Computed values

* Mo(110)-(2×1)-O, 0.5 ML O in threefold hollow sites, one impact of a neutral 50 eV Ar atom, incident along the normal, aimed at a point 0.1 Å from the middle of the widest gap between the top atoms, on a line that passes 1.57 Å from Mo 0.1 Å below the top and 1.60 Å from Mo 0.1 Å below the top, slab at 0 K, at the moment of the greatest force on the projectile: r2SCAN molecular dynamics (remark: one trajectory, not a mean) force on the bombarding species 71.5 eV/Å, instantaneous distance of the projectile from the nearest molybdenum atom 1.47 Å, projectile depth coordinate measured from the host's highest atom (positive into the solid) 0.95 Å, E_kin,proj 2.28 eV
* initially bare Si(100), with buckled dimers (p(2×2)), after adding 13.5 F per nm², one impact of a neutral 50 eV Ar atom, incident along the normal, aimed at a point 0.1 Å from the middle of the widest gap between the top atoms, on a line that passes 1.44 Å from F 0.5 Å below the top and 0.89 Å from Si 3.5 Å below the top, slab at 0 K, at the moment of the greatest force on the projectile: r2SCAN molecular dynamics (remark: one trajectory, not a mean) force on the bombarding species 63.0 eV/Å, instantaneous distance of the projectile from the nearest silicon atom 1.41 Å, E_kin,proj 11.86 eV